compound; system; theory; remark; ΔE_rel at q = 0, initial geometry q = +1 [eV]
bromellite (BeO); substitutional B impurity at the Be site, spin state with total moment 0 μB for defect charge +1 and 1 μB for defect charge 0; r2SCAN; "one charge is never the lowest (negative U); from an extrapolated curve; such values missed their lab check"; 3.41